Simulation summary

Q: What does transition-state theory on rev-vdW-DF2//r2SCAN+rVV10 give for the reaction Mo(cht)(CO)3 → C10H7MoO3* + H* (by C-H scission, on the surface's metal atoms; Mo(cht)(CO)3 = tricarbonyl(cycloheptatriene)molybdenum) at a full inhibitor layer of 3-hexyne (bound by hexyne → C6H9* + ½ H2; 2.8 per nm²), less one molecule per cell, on bare TiN(100) surface (lateral cell area 1.78 nm², under 10 Pa of gas) (remark: not checked against measurements; from a constrained structure, not a true saddle; other bonds change too; with estimated vibrations)?
A: The log10 of the back-reaction rate constant in s⁻¹ at 250 °C is 9.3 and the lg of the reactive collision probability at the surface at 250 °C is -12.7.

Q: What does ωB97M-V//r2SCAN+rVV10 give for the reaction Ru(tmm)(CO)3 → Ru(tmm)(CO)2* + CO (Ru(tmm)(CO)3 = tricarbonyl(trimethylenemethane)ruthenium) on amorphous HfO2 with a surface F density of 6.7 nm⁻² (supercell area of 1.19 nm²) (remark: not checked against measurements; one patch of a glass that a learned potential made; the slab has a lower form)?
A: The reaction energy from the separated reactants to the adsorbed products is 0.50 eV, the reaction energy from the separated reactants to the separated products is 0.66 eV and the E_des of the gaseous product is 0.16 eV.